Formula & Symmetry & Theory & Harmonic average of the effective mass of holes over crystal directions [m0] \\
\hline
Al$_{8}$P$_{7}$N & No. 160 & PBE & 0.437 \\